Simulation summary

Within LAK on r²SCAN geometries, a Ga atom (neighbours O at 1.82, 1.85, 1.89 and 1.90 Å; nearest metal In at 3.02 Å; 4.72 Å from the defect) at an O vacancy (charge +1; the missing O was bonded to 2 In and 1 Zn; nearest metals In at 2.1 Å, Zn at 2.5 Å, In at 2.5 Å, Ga at 3.1 Å and Ga at 3.6 Å) in amorphous InGaZnO4 of low density (4.75 g/cm³) (remark: a learned potential made the glass; this form is never the stable one in HSE06) is found to have a local s spin magnetization inside the PAW sphere of 0.003 electrons, an on-site p spin magnetisation within the PAW radius of 0.002 electrons and a l = 2 spin population in the atom's PAW augmentation sphere of 0.001 electrons.
An O atom (neighbours Zn at 1.91 Å (which has 3 O), Zn at 1.99 Å (4 O), Zn at 2.14 Å (4 O), In at 2.32 Å (6 O); 2.78 Å from the defect) at an O vacancy (charge +1; the missing O was bonded to 1 In and 2 Zn; nearest metals Zn at 1.9 Å, Zn at 1.9 Å, In at 2.3 Å, Zn at 2.8 Å and Zn at 3.1 Å) in amorphous multicomponent oxide with In, Ga and Zn cations in a mole ratio of 5:1:6 was studied in r2SCAN meta-GGA (remark: a learned potential made the glass; it may ionize in a larger cell; this form is never the stable one in HSE06), where its local s spin magnetization inside the PAW sphere equals 0.005 electrons and its on-site p spin magnetisation within the PAW radius equals 0.045 electrons.
An O atom (neighbours Ga at 1.91 Å (which has 3 O), Zn at 1.99 Å (4 O), In at 2.09 Å (5 O), Zn at 2.10 Å (5 O); 2.51 Å from the defect) at an O vacancy (charge +1; the missing O was bonded to 1 In and 2 Ga; nearest metals Ga at 1.8 Å, Ga at 2.0 Å, In at 2.3 Å, Ga at 3.4 Å and Zn at 3.6 Å) in amorphous multicomponent oxide with In, Ga and Zn cations in a mole ratio of 2:3:1 was studied in r2SCAN meta-GGA (remark: a learned potential made the glass; this form is never the stable one in HSE06), where its local s spin magnetization inside the PAW sphere equals 0.009 electrons and its on-site p spin magnetisation within the PAW radius equals 0.064 electrons.
A Ga atom (neighbours O at 1.83, 1.85, 1.86 and 1.92 Å; nearest metal Zn at 3.08 Å; 4.72 Å from the defect) at an O vacancy (charge +1; the missing O was bonded to 2 In and 1 Ga; nearest metals In at 1.6 Å, In at 2.3 Å, Ga at 2.8 Å, Zn at 3.3 Å and Ga at 3.4 Å) in amorphous multicomponent oxide with In, Ga and Zn cations in a mole ratio of 1:3:2 was studied in r2SCAN meta-GGA (remark: a learned potential made the glass; this form is never the stable one in HSE06), where its local s spin magnetization inside the PAW sphere equals 0.002 electrons, its on-site p spin magnetisation within the PAW radius equals 0.002 electrons and its l = 2 spin population in the atom's PAW augmentation sphere equals 0.001 electrons.
A Zn atom (neighbours O at 1.89 and 1.90 Å; nearest metal Zn at 2.63 Å; 1.75 Å from the defect) with the most spin in its sphere at an O vacancy holding one H (charge 0; as H on metal; the missing O was bonded to 1 Ga and 3 Zn; nearest metals Zn at 1.6 Å, Zn at 1.7 Å, Zn at 1.8 Å, Zn at 3.5 Å and Zn at 3.5 Å) in amorphous multicomponent oxide with In, Ga and Zn cations in a mole ratio of 1:3:6 was studied in HSE06 on r²SCAN geometries (remark: a learned potential made the glass; this form is never the stable one in HSE06), where its local s spin magnetization inside the PAW sphere equals 0.107 electrons, its on-site p spin magnetisation within the PAW radius equals 0.073 electrons and its l = 2 spin population in the atom's PAW augmentation sphere equals 0.005 electrons.
An H atom (neighbours Zn at 1.67 Å (which has 4 O), In at 2.19 Å (5 O); nearest O at 2.17 and 2.40 Å) with the most spin in its sphere at interstitial H (charge 0; as H on metal; nearest metals Zn at 1.7 Å, In at 2.2 Å, Zn at 2.4 Å, Zn at 2.6 Å and Zn at 3.2 Å) in amorphous multicomponent oxide with In, Ga and Zn cations in a mole ratio of 1:1:2 was studied in HSE06 on r²SCAN geometries (remark: a learned potential made the glass; the structure isn't a minimum in HSE06; this form is never the stable one in HSE06), where its local s spin magnetization inside the PAW sphere equals 0.219 electrons.
A Ga atom (neighbours O at 1.86, 1.88, 1.94, 1.97 and 2.25 Å; nearest metal Ga at 3.02 Å; 4.72 Å from the defect) at an O vacancy (charge +1; the missing O was bonded to 1 In and 2 Ga; nearest metals Ga at 1.7 Å, In at 1.9 Å, Ga at 2.3 Å, Ga at 3.2 Å and Ga at 3.4 Å) in amorphous indium-gallium oxide (1:5 In:Ga) was studied in r2SCAN meta-GGA (remark: a learned potential made the glass; this form is never the stable one in HSE06), where its local s spin magnetization inside the PAW sphere equals 0.003 electrons, its on-site p spin magnetisation within the PAW radius equals 0.003 electrons and its l = 2 spin population in the atom's PAW augmentation sphere equals 0.001 electrons.
Within HSE06 on r²SCAN geometries, a Ga atom (neighbours O at 1.83, 1.90, 2.00 and 2.03 Å; nearest metal Ga at 2.74 Å; 1.71 Å from the defect) at an O vacancy (charge +1; the missing O was bonded to 3 Ga; nearest metals Ga at 1.7 Å, Ga at 1.7 Å, Ga at 1.8 Å, Ga at 3.7 Å and Ga at 3.7 Å) in non-crystalline Ga₂O₃ (remark: a learned potential made the glass; this form is never the stable one in HSE06) is found to have a local s spin magnetization inside the PAW sphere of 0.059 electrons, an on-site p spin magnetisation within the PAW radius of 0.053 electrons and a l = 2 spin population in the atom's PAW augmentation sphere of 0.016 electrons.